First-principles data

[optB88-vdW] Ta2NbSe6H3 (Cm, no. 8): hole mass (harmonic mean over directions) = 1.120 m_e, energy of mixing from TaSe2H and NbSe2H in the R3m structure = -0.730 meV/atom
[r2SCAN] PtAs(10-10) surface (P6_3/mmc, no. 194), 13.4-Å-thick slab: mean distance to the nearest neighbour = 2.582 Å, distance between the film's outermost nuclei = 11.98 Å, shortest distance between two atoms = 2.560 Å